Simulation summary

According to HSE06, the phosphorus-oxygen pair (P_C–O_i) in 4H-SiC (4H polytype, charge 0, spin 1/2, on the quasi-cubic site of C, about C1 symmetry, nucleus: Si with 1 O at 1.62 Å and 3 C at 1.85 to 1.89 Å, with the most spin) (remark: this charge is never the stable one; probably depends on the cell's size; sensitive to the k-mesh; the isotropic part lacks core polarization) has a principal ²⁹Si hyperfine value (smallest in size) of -94.8 MHz, a principal ²⁹Si hyperfine value (middle in size) of -95.0 MHz and a principal ²⁹Si hyperfine value (largest in size) of -141 MHz.
According to r²SCAN, Ta on Hf's site next to interstitial H in HfO2 (Pca21) (charge -2, C1 symmetry, local vibrational mode: the 3rd highest of 3) has a harmonic wavenumber of 879 cm-1.
At the HSE06 level, an O vacancy near the interface of amorphous La2O3 on amorphous SiO2 (2.4 Å into the amorphous La2O3 from interface 1, at a site bonded to 3 La) (remark: one site in one model; the glass itself may hold the carrier; this method missed its lab check) shows a transition level above valence band of amorphous La2O3 (+1/0) of 3.87 eV, a transition level below conduction band of amorphous La2O3 (+1/0) of 0.85 eV, a transition level above valence band of amorphous SiO2 (+1/0) of 5.97 eV, a transition level below conduction band of amorphous SiO2 (+1/0) of 1.50 eV, a transition level above valence band of amorphous La2O3 (0/-1) of 4.32 eV and a transition level below conduction band of amorphous La2O3 (0/-1) of 0.40 eV.
At the HSE06 level, the platinum-antimony pair (Pt_Si–Sb_Si) in Si (total magnetic moment 0 μB for q = +1 and 1 μB for q = 0) shows a transition level above valence band (+1/0) of 0.56 eV and a transition level below conduction band (+1/0) of 0.57 eV.
At the HSE06 on r²SCAN+rVV10 geometries level, an m-Hf0.5Zr0.5O2 (010) slab in vacuum (P21/c, 5 cation layers) (alternating Hf and Zr planes, bare surfaces) (remark: this method missed its lab check; the k-mesh can miss a band edge) shows an ionisation energy (from the bulk band edge, mean of both faces) of 8.89 eV.
According to r²SCAN molecular dynamics, a recoiling Ga atom in GaP (F-43m, cubic) (PKA coordinated by 4 P, 144-atom supercell, 0 K, recoil direction [-1 -0.72 0.65], 11° from the direction to a bonded neighbor, impact parameter 0.5 Å with the P atom 2.3 Å ahead) (remark: not checked against measurements) has a threshold displacement energy (for any lasting damage) of 16.4 eV and a threshold displacement energy (for a Frenkel pair, not necessarily of the struck atom) of 18.0 eV.
According to r²SCAN on r²SCAN+rVV10 geometries, the reaction Si-O + H2S → Si-SH + H-O of one molecule with one Si-O bond in La2Si2O7 glass (representative scissile bond of 1.66 Å, attacked Si center 4-fold coordinated by O, departing O 2-fold by Si with a bond angle of 118°) (remark: the same calculation in r2SCAN+rVV10 missed its lab check on reaction energies; a learned potential made the glass; other bonds change too; the search is unsure in glasses with a metal) has a reaction energy (from the free gas and the empty glass, negative if favourable) of 2.11 eV.
At the r²SCAN with semicore states level, a Ga atom (bonded to 4 O at 1.82 to 1.91 Å) (the lower in coupling of 2 such) in amorphous Ga-Zn oxide (Ga:Zn = 1:1) (defect-free, quenched sample 3) (remark: such values missed their lab check; a learned potential made the glass) shows a quadrupole coupling C_Q of ⁷¹Ga of 17.7 MHz.
At the HISS level, H interstitial near the interface of a-SiO2 and the (-201) face of β-phase Ga2O3 (5.2 Å into the β-Ga2O3 from interface 2, bonded to 1 O at charge +1, bonded to 2 Ga at charge -1, Fermi level at the VBM of β-Ga2O3, against H2 molecules) (remark: one site in one model; its depth differs with its charge; not checked against measurements) shows a formation energy (charge +1) of -3.49 eV.
According to optB88-vdW//rev-vdW-DF2, the reaction Ru(EtCp)2(g) + 31/3 O3(g) → Ru(s) + 14 CO2(g) + 6 H2(g) + 3 H2O(g) (remark: this method missed its lab check, putting depositions too far uphill) has an electronic reaction energy of -75.93 eV, a reaction free energy with each gas at 1 bar (200 °C) of -83.84 eV, a reaction free energy with each gas at 1 bar (300 °C) of -85.35 eV and a reaction free energy with each gas at 1 bar (400 °C) of -86.86 eV.
According to ωB97M-V/SMD//B3LYP-D4, the third intermediate in the aqueous oxidation of the Si-H bond of SiH(NH2)2-H (a cluster model of hydrogen-rich nitride or polysilazane) by HO2⁻ (3 further explicit waters, etchant at 1 mol/L, multistep oxidation; at this point: adduct) has a Si-H Wiberg bond order (bond to the leaving group) of 0.76, an intrinsic atomic orbital charge on the central Si of 1.27 e and an intrinsic atomic orbital charge on the leaving H of -0.31 e.
According to DD-PBE0 on HSE06 geometries, the zirconium-oxygen pair (Zr_Si–O_i) in low quartz (SiO2) (charge +1, spin 1/2, about C1 symmetry, nucleus: O with 1 O at 1.31 Å and 1 Zr at 2.32 Å, part of the defect and with the most spin) has an isotropic ¹⁷O hyperfine coupling a of -67.8 MHz, an axial ¹⁷O hyperfine coupling b (A∥ = a + 2b) of -117 MHz, a quadrupole coupling eQVzz/h of ¹⁷O of 17.7 MHz and a net spin on the atom (in its Voronoi cell) of 0.681 electrons.